DFT results

Task: estimate the ωB97X-D3(BJ) result for gaseous SiH2(OH)⁺ (singlet, cation of: dihydrido(hydroxo)silicon).
Answer: zero-point energy 0.824 eV, lowest harmonic wavenumber 576 cm-1 and highest harmonic wavenumber 3836 cm-1

Task: estimate the LC-ωPBE-D3(BJ)/SMD//B3LYP-D4 result for aqueous-phase oxidation of Si(OH)2F-H at the Si-H bond by the HO2⁻ anion (3 additional explicit water molecules, 1 M etchant, stepwise oxidation) (remark: this method missed its lab check).
Answer: Gibbs energy of the reactant complex relative to the separated reactants (25 °C) -23.1 kJ/mol, Gibbs energy of the first transition state relative to the separated reactants (Si-O forms, 25 °C) 15.5 kJ/mol, Gibbs energy of the intermediate relative to the separated reactants (adduct, 25 °C) -21.1 kJ/mol, Gibbs energy of the second transition state relative to the separated reactants (H-O forms, Si-H breaks and O-O breaks, 25 °C) 66.2 kJ/mol and Gibbs energy of the product complex relative to the separated reactants (25 °C) -464.3 kJ/mol

Task: estimate the transition-state theory on rev-vdW-DF2//r2SCAN+rVV10 result for the reaction Hf(MeCp)2Me(OMe) → Hf(MeCp)2(OMe)* + Me* (Hf(MeCp)2Me(OMe) = methoxo(methyl)bis(methylcyclopentadienyl)hafnium) at a full inhibitor layer of trimethoxy(propyl)silane (bound by Si(nPr)(OMe)3 → SiC5H13O2* + CH2O* + ½ H2; 2.0 per nm²) on bare W(110) (1.48 nm² cell, gas at 10 Pa) (remark: not checked against measurements; an unconfirmed saddle; the inhibitors move aside, over an unknown barrier; with estimated vibrations).
Answer: log10 of the rate constant of the reaction from the adsorbed state in s⁻¹ (250 °C) -8.6

Q: What does PBE0-D3(BJ)//ωB97X-D3(BJ) give for the gas-phase dissociative ionization e⁻ + GaH2(AsH3) → GaH(AsH3) + H⁺ + 2 e⁻ (remark: not checked against measurements)?
A: The thermochemical threshold energy at 0 K is 15.48 eV.